Calculated properties

According to WC, LiCaAuAl (F-43m) has a D(E) averaged from about 0.2 eV below to about 0.2 eV above EF of 0.469 states/eV per atom and a Fermi-surface average of vF of 5.234 10⁵ m/s.

At the PBE+D4 level, gold dioxide (Cmcm) (-1.6% axial strain in the [100] direction) shows a D(E) averaged from about 0.2 eV below to about 0.2 eV above EF of 0.772 states/eV per atom.

At the GGA-PBEsol level, MoSb (P63/mmc) (on the lattice of CrSb) shows a D(E) averaged from about 0.2 eV below to about 0.2 eV above EF of 1.145 states/eV per atom, a Fermi-surface average of vF of 3.088 10⁵ m/s and a highest spin magnetic moment among all atomic sites of 0.000 Bohr magnetons.

According to GGA-PBE, tantalum (Fm-3m) has a D(E) averaged from about 0.2 eV below to about 0.2 eV above EF of 1.194 states/eV per atom and a Fermi-surface average of vF of 5.661 10⁵ m/s.